KNbO3/AgNbO3 heterojunction, strained to AgNbO3 (001) by a dielectric-dependent hybrid + SOC (remark: this method failed a lab check: barrier for electrons) → conduction band offset ΔEc (positive if lower in KNbO3) 0.065 eV
Zn0.0625Cd0.9375Te/CdS0.1875Te0.8125 heterojunction, strained to CdSe0.3125Te0.6875 (001) by HSE06 + SOC → conduction band offset ΔEc (positive if lower in Zn0.0625Cd0.9375Te) -0.242 eV, valence band offset ΔEv (positive if lower in CdS0.1875Te0.8125) 0.155 eV, calculated energy gap of Zn0.0625Cd0.9375Te 1.273 eV, calculated energy gap of CdS0.1875Te0.8125 1.186 eV
Pd(001) on Ti-ended Ti3AlC2(0001) (312 MAX structure) by r2SCAN+rVV10 → separation between the metal and substrate slabs 2.08 angstrom
triclinic HfZrO4(101) [baddeleyite (-101)] grown on MgGeN2(100) by r2SCAN+rVV10 with HSE06 band edges → valence band offset ΔEv (positive if lower in MgGeN2) -0.80 eV, conduction band offset ΔEc (positive if lower in MgGeN2) 0.40 eV
Na2O(110)/Ir(001) interface by r2SCAN+rVV10 (remark: this method failed a lab check: a work of adhesion's change between two substrates) → work of separation 1.81 J m-2, work of adhesion (limited to the metal's work of cohesion) 1.81 J m-2, Young's contact angle 119 °
largely disordered ScY gate electrode on a-ZrO2, with 2 interfacial O atoms per nm² by DFT (r2SCAN) (remark: a learned potential made the glass) → work function of the metal surface exposed by separating the interface 3.106 eV, unrelaxed W_sep 5.335 J m-2
monolayer TiS3 on Ti(10-11) by r2SCAN+rVV10 (remark: the sheet didn't stay whole) → unrelaxed work of adhesion 7.500 J m-2, sheet-to-surface distance 1.29 angstrom, WF of the contact 4.195 eV, vacuum level (VL) shift due to the added sheet 0.673 eV
CoPt(100)/tetragonal PbTiO3(100) Schottky contact by r2SCAN+rVV10 with HSE06 band edges (remark: this method failed a lab check: a barrier's change between two metals on one substrate) → n-type barrier height 0.62 eV, p-type barrier height 2.24 eV
P42/nmc HfO2(100), distorted by relaxation, on Pm-3m RuAl(110) by r2SCAN+rVV10 (remark: an idealized interface; this method failed its lab check) → frozen-ion A/C of the interface -0.2 m²/F, EOT increase with ions held fixed -0.1 angstrom
Ti-ended Ti3AlC2(0001)/Cd(0001) interface by r2SCAN+rVV10 → work of separation 3.06 J m-2, work of adhesion (limited to the metal's work of cohesion) 0.92 J m-2, Young's contact angle 0 °, separation between the metal and substrate slabs 2.43 angstrom
Pmmn Cu3Al(100) on P21/m ZrS3(001) by r2SCAN+rVV10 with HSE06 band edges (remark: this method failed a lab check: a barrier's change between two metals on one substrate) → n-type barrier height 0.20 eV, p-type barrier height 1.76 eV
CaMo gate electrode on a-ZrO2 by DFT (r2SCAN) (remark: a learned potential made the glass; this method failed a lab check: effective work function on HfO₂) → effective work function (EWF) 3.541 eV